With DFT-HSE06, we obtain for LiCaBrCl2 (space group P21/m) a calculated bandgap of 6.41 eV.
Calculations on Bi₃CuPd₁₂ (space group P4/mmm) with DFT-r2SCAN yield a reflectivity (450 nm) of 64 %, a reflectivity (550 nm) of 67 %, a reflectivity (633 nm) of 65 % and a reflectivity (650 nm) of 65 %.